{"formula": "Al3Hf", "sg": "I4/mmm, tetragonal", "case": "oxygen incorporated on the aluminum sublattice, Al site (2b) in the TiAl3-type structure", "xc": "RPBE + defect scattering theory", "remark": "not checked against measurements", "Tr(Δρ_0)/(3c) (c → 0) [μΩ cm per at.%]": 46.7}
{"formula": "CH3C(CH3)NCCHN* → CH3C(CH2)NCCHN* + H* on Al/Co-terminated CoAl(110)", "xc": "rev-vdW-DF2", "remark": "this method missed its lab check", "activation energy from the adsorbed reactant [eV]": 0.87}
{"formula": "cyclo[CH(SiI)CHCHCHCH] adsorbate on the Si-terminated (112) facet of tetragonal MoSi2", "xc": "rev-vdW-DF2", "remark": "this method missed its lab check", "formation energy with HI(g), SiH4(g), CH4(g) and H2(g) as reference species [eV]": 3.28}
{"formula": "conversion of [Ni(H2O)6]²⁺ to dissolved [Ni(C7H4O3)(H2O)4] in water with uptake of one C7H4O3²⁻ and loss of 2 H2O", "case": "ligand, in any protonation state: salicylate", "xc": "r²SCAN-D4/SMD//B3LYP-D4 with no outer waters", "remark": "the same calculation in ωB97M-V/SMD missed its lab check; the method's mean absolute error on like measurements is 8.8 log units", "log₁₀ K_bind (25 °C)": 21.5}
{"formula": "pristine CoSi2(111) terminated by a complete Si–Co–Si triple layer", "case": "Cl atom (bonded to B, and to Si of the surface; one of 3 alike) of intact adsorbed BCl3, coverage = 0.91/nm2", "xc": "RPBE ΔSCF on r²SCAN+rVV10 geometries", "remark": "not checked against measurements; at best metastable, as a reacted form is lower", "chemical shift of the chlorine 2p3/2 binding energy relative to chlorine bonded to boron in BCl3 vapour, corrected by adding the work function of the adsorbate-free surface [eV]": -2.34}
{"formula": "the reaction CF3C(O)2CHC(CF3)O* → hfac* + O* on Rh(211)", "case": "hfac: hexafluoroacetylacetonate", "xc": "harmonic transition-state theory on RPBE//rev-vdW-DF2", "log10(k_f/s⁻¹) at 200 °C": 13.0, "log10(k_f/s⁻¹) at 300 °C": 13.1, "log10(k_f/s⁻¹) at 400 °C": 13.1, "log10 of the reverse reaction rate per site in s⁻¹ at unit coverages and 300 °C": 2.4}
{"formula": "a-InGaZnO4 cooled at a rate of 3 × 10¹² K/s", "case": "O atom (bonded to 1 Ga and 2 Zn; 3.83 Å from the defect) at an O vacancy holding two H (charge +2; as one H on metal and a hydroxyl; the missing O was bonded to 3 Ga; nearest metals Ga at 1.6 Å, Ga at 2.1 Å, Ga at 2.7 Å, Ga at 2.9 Å and In at 3.4 Å)", "xc": "r²SCAN", "remark": "such values missed their lab check; a learned potential made the glass; includes a lasting rearrangement of the glass; the sign means little, as η is near 1", "C_Q(¹⁷O) [MHz]": -4.39, "electric-field-gradient (EFG) asymmetry η": 0.98}
{"formula": "the gas-phase reaction GaMe2Cl + H2O → GaMe2(OH) + HCl", "xc": "r²SCAN-D4//PBE0-D3(BJ)", "remark": "not checked against measurements", "heat of reaction at 298 K (ΔH, negative if exothermic) [kJ mol⁻¹]": 64.0}
{"formula": "clean Ru(0001)", "case": "N atom (in C10H24N3W; bonded to 2 C and W) of reacted W(NtBu)2(NMe2)2 (split into C10H24N3W (on Ru) and C2H6N (on Ru)), coverage = 0.63/nm2", "xc": "r²SCAN ΔSCF on r²SCAN+rVV10 geometries", "remark": "its lab check passed, but had no case like this; other products may be lower", "E_B(N 1s) (E_F = 0, calibrated to one experimental line) [eV]": 398.17}
{"formula": "tetragonal PbTiO3", "sg": "P4mm", "case": "Ge on Ti's site", "xc": "r²SCAN", "QTAIM charge of the Ge atom with the defect in the 0 charge state [e]": 2.48}
{"formula": "clean Co(0001)", "case": "C atom (in C5H5Mg; bonded to H, 2 C and Mg; one of 5 alike) of reacted MgCp2 (split into C5H5Mg (on Co) and C5H5 (on Co)), coverage = 1.19/nm2", "xc": "PBEsol ΔSCF on r²SCAN+rVV10 geometries", "remark": "not checked against measurements; other products may be lower; the hole is probably overscreened in this small cell; a charge-transfer final state, so the main line may lie higher", "core-level C 1s binding-energy shift (relative to C bonded to H, 2 C and Mg in gaseous MgCp2, after adding the adsorbate-free surface's work function) [eV]": -0.41}
{"formula": "(11-20)-oriented 180° domain wall in ZnO with the wurtzite structure", "case": "armchair-type inversion domain boundary, (0001) biaxial strain +3%", "xc": "r²SCAN+rVV10", "remark": "not checked against measurements", "γ_DW [mJ/m²]": 165.1, "domain-wall motion barrier per unit wall area [mJ/m²]": 81.4, "field for barrierless sideways motion of the domain wall as a whole at T = 0 K [MV/cm]": 11, "ΔP between the adjacent domains [μC cm⁻²]": 143.5}